DFT-PBE predicts that ordered Ga0.875Al0.125Sb (P3m1) (remark: doubtful: it includes the strain energy of another functional's geometry) has an energy of formation of -0.1 eV/atom. SevenNet-0 (machine-learned potential) predicts that AsB2Sb (P3m1) has an energy of formation of 0.2 eV/atom. PET-OMAD-S (machine-learned potential) predicts that ordered Hf0.25Ti0.75Si2 (Pmm2) has an energy of formation of -0.7 eV/atom. DFT (r2SCAN) predicts that Cs2HfVBr6 (P-3m1) (remark: doubtful: it includes the strain energy of another functional's geometry) has an energy of formation of -1.6 eV/atom.